Relaxed structures from a DFT study of Pt on Si's site at the 90° Shockley partial in Si (Fd-3m)

They can include metastable forms and reference structures, such as a clean host or a free molecule. Learned potentials proposed many of the starting structures, and made any amorphous part.

The defect in the dipole's cell (PtSi575, charge -2), relaxed in r2SCAN:
576
Lattice="18.8433 -18.9121 -0.0004 21.0148 18.9121 -0.0003 0 0 15.3992" pbc="T T T"
Si 16.45 -12.989 0.044
Si 23.081 -12.991 0.043
Si 18.667 -12.2 0.038
Si 25.255 -12.157 0.037
Si 11.932 -9.837 0.029
Si 18.64 -9.839 0
Si 14.171 -9.039 0.001
Si 7.474 -6.648 0.046
Si 9.706 -5.777 0.044
Si 30.737 3.407 0.049
Si 30.725 5.814 0.034
Si 32.952 6.679 0.043
Si 26.257 9.057 0
Si 28.494 9.864 0.029
Si 15.16 12.167 0.032
Si 21.749 12.213 0.034
Si 17.333 13.001 0.037
Si 23.964 13.002 0.042
Si 20.999 -16.15 0.092
Si 16.54 -15.351 0.083
Si 9.695 -3.36 0.063
Si 31.802 -2.906 0.059
Si 5.061 -2.745 0.097
Si 35.341 2.755 0.098
Si 8.641 2.889 0.122
Si 4.334 3.568 0.093
Si 17.23 15.354 0.085
Si 23.864 15.362 0.08
Si 19.405 16.163 0.09
Si 4.721 -0.39 0.234
Si 37.912 -0.393 0.178
Si 2.464 0.403 0.171
Si 35.644 0.393 0.238
Si 31.306 -0.634 0.289
Si 9.093 0.609 0.501
Si 11.355 0.613 1.463
Pt 29.313 -0.438 1.597
Si 15.759 -0.393 1.717
Si 24.72 0.388 1.712
Si 13.153 -3.467 1.835
Si 19.912 -3.538 1.839
Si 26.513 -3.54 1.842
Si 15.455 -2.738 1.833
Si 22.15 -2.733 1.83
Si 28.698 -2.723 1.833
Si 22.446 -0.385 1.766
Si 18.022 0.392 1.774
Si 18.291 2.743 1.828
Si 24.991 2.739 1.829
Si 11.772 2.898 1.796
Si 20.528 3.548 1.838
Si 27.294 3.465 1.838
Si 13.986 3.59 1.816
Si 15.291 -9.837 1.93
Si 21.952 -9.838 1.921
Si 28.517 -9.8 1.872
Si 17.524 -9.052 1.92
Si 24.149 -9.025 1.913
Si 30.724 -6.784 1.862
Si 17.563 -6.689 1.882
Si 24.185 -6.677 1.879
Si 19.797 -5.898 1.875
Si 26.391 -5.888 1.862
Si 13.087 -5.847 1.885
Si 27.344 5.849 1.884
Si 14.051 5.929 1.852
Si 20.634 5.908 1.873
Si 16.257 6.699 1.872
Si 22.868 6.7 1.881
Si 9.684 6.795 1.868
Si 16.278 9.044 1.908
Si 22.898 9.064 1.917
Si 11.899 9.811 1.87
Si 18.473 9.853 1.917
Si 25.13 9.851 1.928
Si 17.684 -16.141 2.013
Si 19.882 -15.347 2.01
Si 13.08 -13.018 1.975
Si 19.783 -12.991 1.968
Si 15.309 -12.209 1.963
Si 21.983 -12.194 1.962
Si 10.813 -9.018 1.956
Si 10.827 -6.613 1.958
Si 32.9 -5.975 1.958
Si 6.316 -5.879 1.976
Si 32.832 -3.642 2.014
Si 6.242 -3.507 2.009
Si 34.964 -2.763 2.016
Si 8.463 -2.641 2.021
Si 31.923 2.654 2.007
Si 5.431 2.766 2.027
Si 34.152 3.518 2.008
Si 7.563 3.656 2.035
Si 7.505 5.987 1.968
Si 29.597 6.631 1.953
Si 29.609 9.037 1.955
Si 18.434 12.208 1.956
Si 25.104 12.222 1.961
Si 20.632 13.004 1.963
Si 20.524 15.36 2.005
Si 22.721 16.154 2.012
Si 1.39 -0.399 2.089
Si 38.994 0.409 2.088
Si 34.504 -0.431 2.155
Si 5.791 0.418 2.179
Si 32.155 0.297 2.274
Si 8.074 -0.304 2.365
Si 27.966 0.253 3.441
Si 12.386 -0.298 3.452
Si 14.68 0.401 3.621
Si 29.63 -3.746 3.732
Si 25.42 -2.74 3.739
Si 19.101 -0.399 3.702
Si 25.705 -0.394 3.666
Si 21.358 0.406 3.699
Si 14.999 2.746 3.734
Si 10.771 3.751 3.745
Si 18.635 -9.843 3.849
Si 25.225 -9.826 3.841
Si 20.851 -9.049 3.841
Si 27.421 -9.049 3.8
Si 14.198 -6.664 3.813
Si 20.885 -6.692 3.805
Si 27.426 -6.729 3.784
Si 29.642 -6.05 3.783
Si 16.455 -5.899 3.803
Si 23.098 -5.888 3.796
Si 16.558 -3.536 3.762
Si 23.205 -3.534 3.761
Si 18.822 -2.75 3.761
Si 12.03 -2.64 3.753
Si 28.364 2.604 3.769
Si 21.618 2.758 3.758
Si 17.222 3.535 3.756
Si 23.881 3.543 3.757
Si 17.325 5.892 3.792
Si 23.976 5.907 3.8
Si 10.778 6.056 3.781
Si 12.996 6.737 3.781
Si 19.54 6.698 3.801
Si 26.23 6.676 3.811
Si 12.997 9.058 3.796
Si 19.569 9.057 3.836
Si 26.256 9.058 3.848
Si 15.194 9.835 3.835
Si 21.784 9.852 3.846
Si 20.999 -16.151 3.941
Si 16.537 -15.353 3.929
Si 16.447 -12.991 3.892
Si 23.08 -12.992 3.892
Si 18.664 -12.203 3.886
Si 25.254 -12.16 3.886
Si 11.925 -9.848 3.88
Si 14.165 -9.046 3.85
Si 7.474 -6.648 3.896
Si 9.706 -5.777 3.894
Si 9.696 -3.361 3.912
Si 5.061 -2.745 3.945
Si 35.337 2.755 3.938
Si 30.693 3.364 3.906
Si 4.333 3.567 3.942
Si 30.706 5.785 3.891
Si 32.937 6.662 3.895
Si 28.494 9.864 3.878
Si 15.158 12.17 3.875
Si 21.749 12.213 3.882
Si 17.331 13.003 3.884
Si 23.964 13.002 3.89
Si 17.227 15.357 3.932
Si 23.865 15.362 3.928
Si 19.403 16.163 3.934
Si 31.754 -2.884 3.964
Si 37.895 -0.395 4.002
Si 2.464 0.402 4.017
Si 35.617 0.39 4.046
Si 8.643 2.889 3.971
Si 4.721 -0.391 4.082
Si 31.236 -0.614 4.33
Si 9.096 0.608 4.351
Si 28.992 -0.614 5.31
Si 11.357 0.612 5.314
Si 28.641 -2.905 5.647
Si 15.759 -0.393 5.567
Si 22.399 -0.383 5.64
Si 18.021 0.391 5.623
Si 24.643 0.411 5.594
Si 11.773 2.898 5.646
Si 28.519 -9.802 5.722
Si 30.735 -6.791 5.716
Si 17.56 -6.69 5.733
Si 24.163 -6.696 5.725
Si 19.794 -5.899 5.726
Si 26.367 -5.926 5.705
Si 13.086 -5.848 5.734
Si 26.427 -3.589 5.67
Si 13.152 -3.467 5.685
Si 19.904 -3.54 5.692
Si 15.455 -2.738 5.683
Si 22.139 -2.735 5.683
Si 18.291 2.741 5.677
Si 24.968 2.755 5.689
Si 20.527 3.548 5.687
Si 27.267 3.491 5.685
Si 13.987 3.59 5.666
Si 14.052 5.929 5.702
Si 20.634 5.908 5.722
Si 27.332 5.869 5.74
Si 16.258 6.699 5.721
Si 22.867 6.7 5.729
Si 9.685 6.794 5.718
Si 11.903 9.805 5.722
Si 13.084 -13.017 5.824
Si 19.78 -12.994 5.816
Si 15.311 -12.208 5.812
Si 21.979 -12.2 5.811
Si 15.291 -9.837 5.779
Si 21.944 -9.846 5.77
Si 17.524 -9.053 5.769
Si 10.812 -9.019 5.805
Si 24.14 -9.039 5.762
Si 10.827 -6.613 5.808
Si 32.912 -5.979 5.808
Si 6.316 -5.879 5.825
Si 7.506 5.987 5.817
Si 29.591 6.632 5.804
Si 16.278 9.044 5.754
Si 29.608 9.038 5.805
Si 22.898 9.064 5.766
Si 18.474 9.853 5.765
Si 25.129 9.852 5.776
Si 18.434 12.208 5.803
Si 25.104 12.223 5.81
Si 20.632 13.005 5.811
Si 17.681 -16.143 5.859
Si 19.88 -15.351 5.857
Si 32.849 -3.646 5.867
Si 6.243 -3.507 5.858
Si 34.977 -2.757 5.869
Si 8.464 -2.641 5.87
Si 1.382 -0.399 5.93
Si 38.981 0.406 5.921
Si 31.942 2.661 5.858
Si 5.432 2.767 5.876
Si 34.165 3.522 5.855
Si 7.564 3.656 5.884
Si 20.524 15.362 5.851
Si 22.721 16.154 5.858
Si 34.586 -0.411 6.019
Si 5.793 0.418 6.027
Si 8.075 -0.304 6.213
Si 32.3 0.316 6.171
Si 12.389 -0.298 7.304
Si 28.031 0.311 7.306
Si 25.743 -0.393 7.477
Si 14.684 0.4 7.474
Si 27.421 -9.052 7.65
Si 27.424 -6.732 7.632
Si 29.643 -6.056 7.63
Si 23.1 -5.886 7.646
Si 29.645 -3.751 7.593
Si 16.556 -3.536 7.615
Si 23.205 -3.529 7.611
Si 18.818 -2.75 7.615
Si 25.426 -2.74 7.589
Si 12.032 -2.64 7.603
Si 19.085 -0.398 7.563
Si 21.331 0.411 7.568
Si 14.999 2.746 7.585
Si 28.388 2.657 7.599
Si 21.609 2.762 7.614
Si 17.223 3.533 7.606
Si 23.868 3.554 7.617
Si 10.77 3.75 7.595
Si 17.327 5.89 7.64
Si 10.778 6.055 7.632
Si 12.997 6.735 7.632
Si 13 9.055 7.649
Si 16.451 -12.988 7.742
Si 23.08 -12.993 7.741
Si 18.667 -12.201 7.736
Si 25.254 -12.161 7.736
Si 11.927 -9.844 7.729
Si 18.636 -9.84 7.699
Si 25.224 -9.828 7.691
Si 14.167 -9.044 7.7
Si 20.852 -9.048 7.691
Si 14.198 -6.663 7.664
Si 20.886 -6.689 7.655
Si 7.474 -6.646 7.746
Si 16.454 -5.899 7.654
Si 9.706 -5.776 7.744
Si 30.714 5.798 7.74
Si 23.97 5.916 7.655
Si 19.541 6.696 7.652
Si 26.223 6.689 7.665
Si 32.944 6.668 7.744
Si 19.57 9.055 7.685
Si 26.252 9.068 7.701
Si 15.197 9.831 7.684
Si 21.785 9.851 7.695
Si 28.493 9.867 7.728
Si 15.166 12.165 7.725
Si 21.75 12.212 7.73
Si 17.337 13.001 7.734
Si 23.964 13.003 7.739
Si 20.998 -16.151 7.789
Si 16.546 -15.348 7.779
Si 9.696 -3.359 7.762
Si 31.773 -2.89 7.808
Si 5.061 -2.745 7.793
Si 35.349 2.76 7.789
Si 8.641 2.889 7.821
Si 30.72 3.381 7.755
Si 4.333 3.566 7.791
Si 17.237 15.355 7.782
Si 23.865 15.363 7.776
Si 19.412 16.162 7.785
Si 4.72 -0.39 7.927
Si 37.927 -0.392 7.862
Si 2.463 0.401 7.859
Si 35.669 0.401 7.917
Si 31.321 -0.608 8.182
Si 9.094 0.608 8.201
Si 29.069 -0.615 9.14
Si 11.355 0.612 9.164
Si 15.76 -0.393 9.425
Si 24.683 0.407 9.428
Si 26.439 -3.583 9.519
Si 13.153 -3.466 9.536
Si 19.908 -3.538 9.543
Si 28.655 -2.898 9.498
Si 15.456 -2.738 9.536
Si 22.144 -2.733 9.535
Si 22.424 -0.383 9.48
Si 18.023 0.392 9.489
Si 18.289 2.743 9.532
Si 24.976 2.754 9.533
Si 11.771 2.898 9.497
Si 20.525 3.549 9.544
Si 27.276 3.491 9.532
Si 13.986 3.59 9.517
Si 15.293 -9.834 9.629
Si 21.947 -9.843 9.62
Si 28.519 -9.803 9.572
Si 17.526 -9.051 9.62
Si 24.143 -9.036 9.612
Si 30.735 -6.789 9.567
Si 17.562 -6.688 9.583
Si 24.168 -6.692 9.575
Si 19.796 -5.898 9.577
Si 26.374 -5.922 9.554
Si 13.087 -5.847 9.585
Si 14.052 5.928 9.553
Si 20.633 5.909 9.576
Si 27.337 5.871 9.582
Si 16.259 6.695 9.569
Si 22.865 6.702 9.586
Si 9.685 6.793 9.568
Si 16.282 9.037 9.602
Si 22.897 9.066 9.619
Si 11.902 9.807 9.572
Si 18.476 9.85 9.615
Si 25.127 9.857 9.63
Si 17.689 -16.14 9.71
Si 19.886 -15.347 9.708
Si 13.088 -13.013 9.674
Si 19.784 -12.991 9.666
Si 15.315 -12.206 9.662
Si 21.982 -12.197 9.661
Si 10.813 -9.016 9.655
Si 10.827 -6.611 9.658
Si 32.916 -5.987 9.655
Si 6.314 -5.877 9.675
Si 32.858 -3.655 9.715
Si 6.241 -3.505 9.708
Si 34.986 -2.76 9.716
Si 8.462 -2.64 9.72
Si 31.954 2.66 9.711
Si 5.43 2.766 9.726
Si 34.175 3.526 9.705
Si 7.562 3.655 9.734
Si 7.505 5.986 9.667
Si 29.595 6.637 9.653
Si 29.609 9.042 9.654
Si 18.439 12.205 9.652
Si 25.102 12.227 9.662
Si 20.636 13.003 9.661
Si 20.532 15.359 9.701
Si 22.727 16.154 9.709
Si 1.401 -0.398 9.782
Si 39.012 0.411 9.775
Si 34.618 -0.41 9.87
Si 5.787 0.417 9.877
Si 32.339 0.317 10.036
Si 8.07 -0.303 10.063
Si 28.069 0.32 11.132
Si 12.384 -0.298 11.153
Si 25.779 -0.391 11.32
Si 14.677 0.401 11.325
Si 25.441 -2.735 11.441
Si 19.114 -0.398 11.418
Si 21.379 0.405 11.427
Si 14.997 2.746 11.435
Si 28.4 2.664 11.446
Si 10.769 3.75 11.445
Si 18.64 -9.837 11.549
Si 25.225 -9.825 11.541
Si 20.855 -9.045 11.541
Si 27.422 -9.049 11.499
Si 14.201 -6.66 11.514
Si 20.891 -6.686 11.505
Si 27.427 -6.728 11.483
Si 29.645 -6.046 11.482
Si 16.458 -5.896 11.504
Si 23.106 -5.882 11.497
Si 29.654 -3.74 11.452
Si 16.562 -3.533 11.466
Si 23.217 -3.524 11.461
Si 18.827 -2.748 11.468
Si 12.029 -2.64 11.453
Si 21.62 2.759 11.465
Si 17.22 3.537 11.458
Si 23.882 3.543 11.47
Si 17.324 5.894 11.493
Si 23.976 5.909 11.505
Si 10.777 6.056 11.482
Si 12.995 6.738 11.482
Si 19.539 6.699 11.504
Si 26.228 6.682 11.514
Si 12.997 9.059 11.501
Si 19.569 9.058 11.538
Si 26.254 9.064 11.549
Si 15.199 9.822 11.53
Si 21.784 9.853 11.548
Si 20.998 -16.151 11.642
Si 16.552 -15.344 11.629
Si 16.455 -12.984 11.592
Si 23.08 -12.992 11.592
Si 18.67 -12.198 11.586
Si 25.254 -12.16 11.587
Si 11.93 -9.841 11.579
Si 14.17 -9.041 11.55
Si 7.473 -6.645 11.595
Si 9.705 -5.775 11.593
Si 9.694 -3.359 11.612
Si 5.061 -2.744 11.646
Si 35.357 2.763 11.64
Si 30.729 3.389 11.602
Si 4.333 3.567 11.642
Si 30.718 5.804 11.588
Si 32.949 6.672 11.594
Si 28.493 9.868 11.577
Si 15.171 12.151 11.569
Si 21.749 12.214 11.584
Si 17.34 12.997 11.583
Si 23.964 13.004 11.593
Si 17.245 15.35 11.629
Si 23.864 15.364 11.631
Si 19.418 16.161 11.632
Si 31.789 -2.894 11.652
Si 37.951 -0.392 11.706
Si 2.461 0.402 11.72
Si 8.641 2.889 11.671
Si 4.719 -0.39 11.783
Si 35.706 0.407 11.759
Si 31.346 -0.611 12.019
Si 9.092 0.609 12.05
Si 29.099 -0.591 12.981
Si 11.353 0.613 13.013
Si 15.759 -0.393 13.269
Si 22.482 -0.385 13.346
Si 18.021 0.393 13.327
Si 24.775 0.391 13.314
Si 11.771 2.898 13.346
Si 28.518 -9.798 13.424
Si 30.729 -6.776 13.425
Si 17.568 -6.684 13.433
Si 24.173 -6.688 13.426
Si 19.803 -5.894 13.428
Si 26.378 -5.915 13.404
Si 13.087 -5.846 13.434
Si 26.455 -3.575 13.373
Si 13.153 -3.466 13.385
Si 19.921 -3.534 13.395
Si 28.669 -2.876 13.357
Si 15.455 -2.737 13.383
Si 22.164 -2.731 13.39
Si 18.291 2.743 13.379
Si 24.994 2.746 13.388
Si 20.528 3.549 13.391
Si 27.286 3.482 13.388
Si 13.985 3.591 13.366
Si 14.051 5.93 13.402
Si 20.634 5.909 13.424
Si 27.342 5.865 13.433
Si 16.257 6.7 13.423
Si 22.867 6.7 13.433
Si 9.684 6.797 13.418
Si 11.899 9.817 13.424
Si 13.094 -13.007 13.523
Si 19.782 -12.992 13.518
Si 15.319 -12.201 13.512
Si 21.982 -12.197 13.512
Si 15.297 -9.831 13.479
Si 21.949 -9.842 13.471
Si 10.814 -9.015 13.505
Si 17.529 -9.048 13.47
Si 24.145 -9.033 13.462
Si 10.827 -6.61 13.507
Si 32.922 -6.007 13.495
Si 6.315 -5.879 13.526
Si 32.873 -3.686 13.549
Si 7.505 5.988 13.518
Si 29.597 6.641 13.502
Si 16.278 9.044 13.458
Si 29.609 9.044 13.502
Si 22.898 9.064 13.468
Si 18.474 9.853 13.467
Si 25.13 9.851 13.479
Si 18.435 12.207 13.506
Si 25.104 12.223 13.512
Si 20.632 13.005 13.514
Si 17.684 -16.141 13.565
Si 19.882 -15.349 13.56
Si 6.242 -3.507 13.559
Si 34.989 -2.766 13.558
Si 8.462 -2.641 13.571
Si 1.389 -0.398 13.643
Si 38.992 0.408 13.643
Si 31.964 2.671 13.555
Si 5.431 2.767 13.577
Si 34.181 3.533 13.554
Si 7.563 3.657 13.584
Si 20.525 15.362 13.556
Si 22.722 16.155 13.563
Si 34.65 -0.412 13.694
Si 5.79 0.418 13.729
Si 32.399 0.336 13.84
Si 8.072 -0.303 13.914
Si 12.386 -0.298 15.002
Si 28.287 0.295 15.07
Si 25.915 -0.41 15.213
Si 14.679 0.401 15.171
Si 27.428 -6.718 15.338
Si 29.635 -6.012 15.337
Si 23.114 -5.878 15.349
Si 29.641 -3.696 15.337
Si 16.56 -3.534 15.313
Si 23.237 -3.521 15.317
Si 18.824 -2.748 15.312
Si 25.471 -2.737 15.307
Si 12.03 -2.64 15.302
Si 19.103 -0.398 15.254
Si 21.361 0.406 15.254
Si 14.998 2.746 15.283
Si 28.437 2.662 15.302
Si 21.62 2.759 15.31
Si 17.221 3.536 15.306
Si 23.883 3.543 15.315
Si 10.77 3.751 15.295
Si 17.325 5.893 15.342
Si 10.777 6.056 15.331
Si 12.995 6.738 15.33
Si 12.997 9.058 15.348
Si 25.227 -9.821 15.392
Si 20.856 -9.044 15.392
Si 27.422 -9.041 15.351
Si 14.202 -6.659 15.363
Si 20.897 -6.684 15.356
Si 16.457 -5.896 15.353
Si 23.976 5.907 15.352
Si 19.539 6.698 15.352
Si 26.231 6.674 15.365
Si 19.569 9.057 15.387
Si 15.194 9.833 15.388
Si 21.784 9.852 15.397
